LDA gives wurtzite-structure ZnO with 25% of its cation sites occupied by Be ((0001) film, equibiaxial strain -1%, one SQS realization, cell contents Zn36Be12O48) (remark: not checked against measurements) a lattice parameter a of 3.024 Å and a c-axis length of 4.981 Å.